Computed values

According to LAK on r²SCAN geometries, a Ga atom (bonded to 4 O; 3.95 Å from the defect) at an O vacancy holding two H (charge +2; as one H on metal and a hydroxyl; the missing O was bonded to 2 In and 1 Zn; nearest metals In at 2.1 Å, In at 2.1 Å, Zn at 2.6 Å, Zn at 3.6 Å and Zn at 3.6 Å) in a-InGaZnO4 at a low density of 5.53 g/cm³ (remark: such values missed their lab check; a learned potential made the glass) has a quadrupole coupling C_Q of ⁷¹Ga of -24.6 MHz.

At the LAK on r²SCAN geometries level, a Ga atom (bonded to 5 O; 2.60 Å from the defect) at interstitial H (charge -1; as a hydroxyl; nearest metals Ga at 2.4 Å, Zn at 2.6 Å, Ga at 2.6 Å, Ga at 2.6 Å and In at 2.9 Å) in a-InGaZnO (In:Ga:Zn = 2:1:1) (remark: such values missed their lab check; a learned potential made the glass; the structure isn't a minimum in HSE06; metals trap two of the electrons, and in HSE06 such forms are almost never as stable as charge +1; includes a lasting rearrangement of the glass) shows a quadrupole coupling C_Q of ⁷¹Ga of -5.1 MHz.

According to r2SCAN, a Ga atom (bonded to 4 O; 2.63 Å from the defect) at interstitial H (charge -1; as a hydroxyl; nearest metals Ga at 2.3 Å, In at 2.5 Å, Ga at 2.6 Å, In at 2.8 Å and Ga at 2.9 Å) in a-InGaZnO (In:Ga:Zn = 1:2:1) (remark: such values missed their lab check; a learned potential made the glass; it may ionize in a larger cell; metals trap two of the electrons, and in HSE06 such forms are almost never as stable as charge +1; includes a lasting rearrangement of the glass) has a quadrupole coupling C_Q of ⁷¹Ga of -16.3 MHz and a field-gradient asymmetry η of 0.73.

At the r2SCAN level, a Ga atom (bonded to 5 O at 1.86 to 2.00 Å) in indium gallium oxide (amorphous, 1 In per 1 Ga) (defect-free quenched configuration #2) (remark: such values missed their lab check; a learned potential made the glass) shows a quadrupole coupling C_Q of ⁷¹Ga of 19.3 MHz and a field-gradient asymmetry η of 0.33.